Computed values

Mn3NiRh12 (P4/mmm) / DFT (r2SCAN) (remark: metallic, and in good metals electrons carry most of the heat) / Pugh's ratio B/G 1.91 / longitudinal elastic wave velocity (vl) 5.86 km/s / sound velocity vT (shear mode) 3.25 km/s / mean sound velocity vm 3.62 km/s / characteristic Debye temperature Θ 452 K / lower limit of lattice thermal conductivity 1.2 W/m·K
Pd3Zn (I4/mmm) / DFT (r2SCAN) (remark: metallic, and in good metals electrons carry most of the heat) / Pugh's ratio B/G 4.15 / longitudinal elastic wave velocity (vl) 4.52 km/s / sound velocity vT (shear mode) 1.93 km/s / mean sound velocity vm 2.18 km/s / characteristic Debye temperature Θ 266 K / lower limit of lattice thermal conductivity 0.78 W/m·K
rhombohedral GaMo4S8 / DFT (r2SCAN) / Pugh's ratio B/G 1.76 / longitudinal elastic wave velocity (vl) 5.85 km/s / sound velocity vT (shear mode) 3.33 km/s / mean sound velocity vm 3.70 km/s / characteristic Debye temperature Θ 420 K / lower limit of lattice thermal conductivity 1.0 W/m·K
trichromium dicarbide (R-3c) / DFT (r2SCAN) (remark: metallic, and in good metals electrons carry most of the heat) / Pugh's ratio B/G 1.65 / longitudinal elastic wave velocity (vl) 7.60 km/s / sound velocity vT (shear mode) 4.40 km/s / mean sound velocity vm 4.89 km/s / characteristic Debye temperature Θ 680 K / lower limit of lattice thermal conductivity 2.0 W/m·K
calcium sulphite (P2_1/c) / DFT (r2SCAN) / Pugh's ratio B/G 1.88 / longitudinal elastic wave velocity (vl) 6.25 km/s / sound velocity vT (shear mode) 3.48 km/s / mean sound velocity vm 3.88 km/s / characteristic Debye temperature Θ 490 K / lower limit of lattice thermal conductivity 1.3 W/m·K
cubic potassium metaniobate / DFT (r2SCAN) / Pugh's ratio B/G 1.56 / longitudinal elastic wave velocity (vl) 8.80 km/s / sound velocity vT (shear mode) 5.17 km/s / mean sound velocity vm 5.73 km/s / characteristic Debye temperature Θ 730 K / lower limit of lattice thermal conductivity 2.0 W/m·K
Ba2NiWO6 (Fm-3m) / r2SCAN+U / Pugh's ratio B/G 1.89 / longitudinal elastic wave velocity (vl) 5.66 km/s / sound velocity vT (shear mode) 3.16 km/s / mean sound velocity vm 3.51 km/s / characteristic Debye temperature Θ 442 K / lower limit of lattice thermal conductivity 1.2 W/m·K
SrPdIn2Ge (I4mm) / DFT (r2SCAN) (remark: metallic, and in good metals electrons carry most of the heat) / Pugh's ratio B/G 2.28 / longitudinal elastic wave velocity (vl) 3.88 km/s / sound velocity vT (shear mode) 2.04 km/s / mean sound velocity vm 2.28 km/s / characteristic Debye temperature Θ 237 K / lower limit of lattice thermal conductivity 0.54 W/m·K
rubidium germanium tribromide (Pna2_1) / r2SCAN+rVV10 / Pugh's ratio B/G 2.09 / longitudinal elastic wave velocity (vl) 2.39 km/s / sound velocity vT (shear mode) 1.29 km/s / mean sound velocity vm 1.44 km/s / characteristic Debye temperature Θ 133 K / lower limit of lattice thermal conductivity 0.26 W/m·K
BaCaPd4Sn2 (P-6m2) / DFT (r2SCAN) (remark: metallic, and in good metals electrons carry most of the heat) / Pugh's ratio B/G 2.07 / longitudinal elastic wave velocity (vl) 3.46 km/s / sound velocity vT (shear mode) 1.88 km/s / mean sound velocity vm 2.09 km/s / characteristic Debye temperature Θ 217 K / lower limit of lattice thermal conductivity 0.49 W/m·K
K2Ce(NO3)6 (P21/c) / DFT (r2SCAN) / Pugh's ratio B/G 2.27 / longitudinal elastic wave velocity (vl) 3.44 km/s / sound velocity vT (shear mode) 1.81 km/s / mean sound velocity vm 2.03 km/s / characteristic Debye temperature Θ 257 K / lower limit of lattice thermal conductivity 0.71 W/m·K
Sr2Cu3AgGe4 (P-4m2) / DFT (r2SCAN) (remark: metallic, and in good metals electrons carry most of the heat) / Pugh's ratio B/G 2.11 / longitudinal elastic wave velocity (vl) 4.35 km/s / sound velocity vT (shear mode) 2.34 km/s / mean sound velocity vm 2.62 km/s / characteristic Debye temperature Θ 291 K / lower limit of lattice thermal conductivity 0.70 W/m·K
ZrRhGa2 (Cmcm) / DFT (r2SCAN) (remark: metallic, and in good metals electrons carry most of the heat) / Pugh's ratio B/G 2.37 / longitudinal elastic wave velocity (vl) 5.31 km/s / sound velocity vT (shear mode) 2.76 km/s / mean sound velocity vm 3.09 km/s / characteristic Debye temperature Θ 362 K / lower limit of lattice thermal conductivity 0.93 W/m·K
CaCr2S4 (Imma) / DFT (r2SCAN) / Pugh's ratio B/G 1.50 / longitudinal elastic wave velocity (vl) 6.43 km/s / sound velocity vT (shear mode) 3.82 km/s / mean sound velocity vm 4.23 km/s / characteristic Debye temperature Θ 467 K / lower limit of lattice thermal conductivity 1.1 W/m·K
Pb2Te3 (C2/c) / r2SCAN+rVV10 / Pugh's ratio B/G 2.24 / longitudinal elastic wave velocity (vl) 2.52 km/s / sound velocity vT (shear mode) 1.33 km/s / mean sound velocity vm 1.49 km/s / characteristic Debye temperature Θ 137 K / lower limit of lattice thermal conductivity 0.27 W/m·K
NiCr2Te6 (P-31m) / r2SCAN+rVV10 (remark: metallic, and in good metals electrons carry most of the heat) / Pugh's ratio B/G 3.47 / longitudinal elastic wave velocity (vl) 2.77 km/s / sound velocity vT (shear mode) 1.26 km/s / mean sound velocity vm 1.43 km/s / characteristic Debye temperature Θ 144 K / lower limit of lattice thermal conductivity 0.34 W/m·K
ZrMo5 (C2/m) / DFT (r2SCAN) (remark: metallic, and in good metals electrons carry most of the heat) / Pugh's ratio B/G 2.30 / longitudinal elastic wave velocity (vl) 6.12 km/s / sound velocity vT (shear mode) 3.21 km/s / mean sound velocity vm 3.59 km/s / characteristic Debye temperature Θ 420 K / lower limit of lattice thermal conductivity 1.1 W/m·K
Sc6PtSb2 (P-62m) / DFT (r2SCAN) (remark: metallic, and in good metals electrons carry most of the heat) / Pugh's ratio B/G 1.86 / longitudinal elastic wave velocity (vl) 4.94 km/s / sound velocity vT (shear mode) 2.77 km/s / mean sound velocity vm 3.08 km/s / characteristic Debye temperature Θ 324 K / lower limit of lattice thermal conductivity 0.73 W/m·K
Ti3Pt2Zn2 (Cmmm) / DFT (r2SCAN) (remark: metallic, and in good metals electrons carry most of the heat) / Pugh's ratio B/G 1.96 / longitudinal elastic wave velocity (vl) 5.14 km/s / sound velocity vT (shear mode) 2.84 km/s / mean sound velocity vm 3.16 km/s / characteristic Debye temperature Θ 381 K / lower limit of lattice thermal conductivity 0.99 W/m·K
Ti2VAu (P4_2/mmc) / DFT (r2SCAN) (remark: metallic, and in good metals electrons carry most of the heat) / Pugh's ratio B/G 1.90 / longitudinal elastic wave velocity (vl) 5.27 km/s / sound velocity vT (shear mode) 2.93 km/s / mean sound velocity vm 3.26 km/s / characteristic Debye temperature Θ 386 K / lower limit of lattice thermal conductivity 0.98 W/m·K
HfTa5Nb4 (P4/mmm) / DFT (r2SCAN) (remark: metallic, and in good metals electrons carry most of the heat) / Pugh's ratio B/G 3.53 / longitudinal elastic wave velocity (vl) 4.31 km/s / sound velocity vT (shear mode) 1.95 km/s / mean sound velocity vm 2.20 km/s / characteristic Debye temperature Θ 248 K / lower limit of lattice thermal conductivity 0.65 W/m·K
MgSc6S8 (Fm-3m) / DFT (r2SCAN) (remark: metallic, and in good metals electrons carry most of the heat) / Pugh's ratio B/G 1.48 / longitudinal elastic wave velocity (vl) 7.38 km/s / sound velocity vT (shear mode) 4.40 km/s / mean sound velocity vm 4.87 km/s / characteristic Debye temperature Θ 546 K / lower limit of lattice thermal conductivity 1.3 W/m·K
ZrPN3 (C2/c) / DFT (r2SCAN) / Pugh's ratio B/G 1.80 / longitudinal elastic wave velocity (vl) 8.41 km/s / sound velocity vT (shear mode) 4.75 km/s / mean sound velocity vm 5.28 km/s / characteristic Debye temperature Θ 706 K / lower limit of lattice thermal conductivity 2.0 W/m·K
K2Ni(H2P2O7)2·2H2O (P-1) / r2SCAN+U / Pugh's ratio B/G 1.83 / longitudinal elastic wave velocity (vl) 4.26 km/s / sound velocity vT (shear mode) 2.39 km/s / mean sound velocity vm 2.66 km/s / characteristic Debye temperature Θ 353 K / lower limit of lattice thermal conductivity 0.99 W/m·K
Ti2VPtN (P4/mmm) / DFT (r2SCAN) (remark: metallic, and in good metals electrons carry most of the heat) / Pugh's ratio B/G 1.79 / longitudinal elastic wave velocity (vl) 6.51 km/s / sound velocity vT (shear mode) 3.68 km/s / mean sound velocity vm 4.10 km/s / characteristic Debye temperature Θ 516 K / lower limit of lattice thermal conductivity 1.4 W/m·K
SrLaTe2 (P-3m1) / r2SCAN+rVV10 (remark: metallic, and in good metals electrons carry most of the heat) / Pugh's ratio B/G 1.95 / longitudinal elastic wave velocity (vl) 3.73 km/s / sound velocity vT (shear mode) 2.06 km/s / mean sound velocity vm 2.30 km/s / characteristic Debye temperature Θ 209 K / lower limit of lattice thermal conductivity 0.41 W/m·K
Ba11Nb6S28 (P1) / r2SCAN+rVV10 / Pugh's ratio B/G 2.41 / longitudinal elastic wave velocity (vl) 3.99 km/s / sound velocity vT (shear mode) 2.06 km/s / mean sound velocity vm 2.31 km/s / characteristic Debye temperature Θ 234 K / lower limit of lattice thermal conductivity 0.52 W/m·K
Ag9Au2Zn (P4/mmm) / DFT (r2SCAN) (remark: metallic, and in good metals electrons carry most of the heat) / Pugh's ratio B/G 3.87 / longitudinal elastic wave velocity (vl) 3.59 km/s / sound velocity vT (shear mode) 1.57 km/s / mean sound velocity vm 1.78 km/s / characteristic Debye temperature Θ 206 K / lower limit of lattice thermal conductivity 0.57 W/m·K
MgPtGa5 (P4/mmm) / DFT (r2SCAN) (remark: metallic, and in good metals electrons carry most of the heat) / Pugh's ratio B/G 6.25 / longitudinal elastic wave velocity (vl) 3.63 km/s / sound velocity vT (shear mode) 1.32 km/s / mean sound velocity vm 1.50 km/s / characteristic Debye temperature Θ 172 K / lower limit of lattice thermal conductivity 0.52 W/m·K
ZrNi2Ga3 (P6/mmm) / DFT (r2SCAN) (remark: metallic, and in good metals electrons carry most of the heat) / Pugh's ratio B/G 1.78 / longitudinal elastic wave velocity (vl) 5.78 km/s / sound velocity vT (shear mode) 3.28 km/s / mean sound velocity vm 3.65 km/s / characteristic Debye temperature Θ 446 K / lower limit of lattice thermal conductivity 1.2 W/m·K
Sc3CrMn8 (P1) / DFT (r2SCAN) (remark: metallic, and in good metals electrons carry most of the heat) / Pugh's ratio B/G 1.17 / longitudinal elastic wave velocity (vl) 5.06 km/s / sound velocity vT (shear mode) 3.20 km/s / mean sound velocity vm 3.52 km/s / characteristic Debye temperature Θ 410 K / lower limit of lattice thermal conductivity 0.97 W/m·K
Pb3O2I2 (Pnma) / r2SCAN+rVV10 / Pugh's ratio B/G 2.35 / longitudinal elastic wave velocity (vl) 2.26 km/s / sound velocity vT (shear mode) 1.18 km/s / mean sound velocity vm 1.32 km/s / characteristic Debye temperature Θ 128 K / lower limit of lattice thermal conductivity 0.28 W/m·K